crystal, space group, system, functional, remark, surface energy [J/m2]
hexagonal NbN, #189, (11-22) surface, DFT (r2SCAN), -, 2.54
trigonal Zr6ON2, #162, (10-11) surface, DFT (r2SCAN), -, 1.96
orthorhombic Mo3V2TiB4, #38, (001) surface, DFT (r2SCAN), -, 3.86
tetragonal Cu4Y5La, #83, (201) surface, DFT (r2SCAN), -, 1.08
InGa2Te3, C2/m, (40-1) surface, r2SCAN+rVV10, -, 0.24
SrCaZn, P4/nmm, (001) surface, DFT (r2SCAN), -, 0.36
Au4Pb3, Cmcm, (011) surface, DFT (r2SCAN), -, 0.48
KFeO2, I-42d, (102) surface, DFT (r2SCAN), -, 1.06
trigonal Sn2AgSe3, #164, (01-13) surface, r2SCAN+rVV10, perhaps lowered by a distortion, 0.40
orthorhombic Cu5Pt7, #25, (031) surface, r2SCAN+rVV10, -, 2.08
rhombohedral In5CaO8, #166, (0001) surface, DFT (r2SCAN), -, 0.81
orthorhombic Ga5As3Se3, #25, (130) surface, DFT (r2SCAN), -, 0.78
tetragonal Nb5Si3, #140, (213) surface, DFT (r2SCAN), -, 2.37
orthorhombic Fe2Sr3O5, #71, (110) surface, DFT (r2SCAN), -, 0.86
rhombohedral GaNa6Ge2, #166, (10-11) surface, r2SCAN+rVV10, perhaps lowered by a distortion, 0.40
tetragonal Sc5SbTe4, #87, (100) surface, DFT (r2SCAN), perhaps lowered by a distortion, 0.53